First-principles data

Pt6FeIr [P-3m1] by BEEF-vdW => calculated band gap 0.00 eV
hexagonal Cd<sub>3</sub>Ir<sub>2</sub>Sc<sub>3</sub> [P-62m] by GGA-PBEsol => calculated band gap 0.00 eV
α-silver antimony sulfide [C2/c], under biaxial strain of -2.4% in the (100) plane by GGA-PBEsol => calculated band gap 0.95 eV [measured: unstrained AgSbS2 (miargyrite, C2/c): band gap 1.7 eV]
cubic perovskite BaMoO3 [Pm-3m] by HSE12 => calculated band gap 0.00 eV
monoclinic TiZrSe<sub>3</sub>Te [Cm], pressure: 4.5 GPa by rev-vdW-DF2 => calculated band gap 0.00 eV
CO2 [P42/mnm], at 6 GPa by evGW0@r2SCAN (remark: doubtful: the step to a band edge, which was taken from another method's bands, may not hold here) => calculated band gap 10.65 eV
FeB-type manganese monoboride [Pnma], under biaxial strain of -0.75% in the (010) plane by SCAN => calculated band gap 0.00 eV [measured: unstrained MnB (Pnma): band gap 0 eV (a metal, no gap)]
orthorhombic BiTiZr<sub>2</sub> [Cmcm], -2.25% strain applied along the [001] axis by WC => calculated band gap 0.00 eV
cubic perovskite barium titanate, pressure: 8 GPa by GW (G0W0 from PBEsol) => calculated band gap 3.26 eV [measured: BaTiO3 (Pm-3m) at ambient pressure: band gap 3.41 eV (thermal gap from high-temperature equilibrium conductivity (above 600 C), conductivity minimum vs PO2)]
orthorhombic CdMg<sub>3</sub>CsP<sub>3</sub> [Pmm2], in the CsMg<sub>3</sub>CdAs<sub>3</sub> lattice by EV93 => calculated band gap 1.67 eV
cubic FeRuBa<sub>2</sub>Se<sub>6</sub> [Fm-3m] by LDA => calculated band gap 0.00 eV
orthorhombic In<sub>3</sub>AlMo<sub>2</sub>Sc [Cmmm], Cmmm ordering, 25% unlike pairs by HSE06 => calculated band gap 0.00 eV
tetragonal GaZnCu<sub>2</sub>Te<sub>4</sub> [I-4] by r2SCAN+SOC => calculated band gap 0.00 eV
orthorhombic PbCaSr [Pnma], +3.6% shear, axes [010] and [001] by mTASK => calculated band gap 1.27 eV
cubic PbAg<sub>7</sub> [Fm-3m] by N12-SX => calculated band gap 0.00 eV
NdAs2O4Cl [P4/mmm] by HSE06 (remark: doubtful) => calculated band gap 1.10 eV